crystal & space group & system & theory & remark & result \\
\hline
Al2 Ga2 In1 P6 Y1 & Cm & -2.4% biaxial strain in the (010) plane & MACE-MPA-0 (machine-learned potential) & - & elastic strain energy 10.34 meV/atom; average in-plane stress (tensile positive) -2.873 GPa \\
Ge1 O7 Si1 Y2 & Cm & -1% uniaxial strain along [010] & r2SCAN & - & elastic strain energy 0.471 meV/atom; σ$_{uniaxial}$ (tensile > 0) -0.948 GPa \\
As1 Ga4 N2 P1 & I$\bar{4}$2m & +3% biaxial strain in the (110) plane & PBEsol & - & elastic strain energy 17.63 meV/atom; average in-plane stress (tensile positive) 5.885 GPa \\
LiYAgP2 & Pmmm & +2% uniaxial strain along [010], other dimensions held & PET-MAD-S 1.6 (machine-learned potential) & doubtful: it relaxed to a cell whose proportions differ from the given one's by over 8% & elastic strain energy 3.269 meV/atom; σ$_{uniaxial}$ (tensile > 0) 2.865 GPa \\
Ba2HfTaO6 & P4/mmm & -2.4% uniaxial strain along [001] & PET-MAD-S 1.6 (machine-learned potential) & - & elastic strain energy 8.919 meV/atom; σ$_{uniaxial}$ (tensile > 0) -8.619 GPa \\
double perovskite LiLa$_{2}$TaO$_{6}$ & - & -2% biaxial strain in the (001) plane & PBEsol & - & elastic strain energy 5.879 meV/atom; average in-plane stress (tensile positive) -3.566 GPa \\
C6 Nb3 Ta2 Ti1 & Pm & -2.4% uniaxial strain along [010] & PET-OMat-S (machine-learned potential) & - & elastic strain energy 8.011 meV/atom; σ$_{uniaxial}$ (tensile > 0) -9.905 GPa \\
Ag1 Au1 Pb3 & C2 & -1.5% uniaxial strain along [001] & PET-MAD-S 1.6 (machine-learned potential) & - & elastic strain energy 0.280 meV/atom; σ$_{uniaxial}$ (tensile > 0) -0.234 GPa \\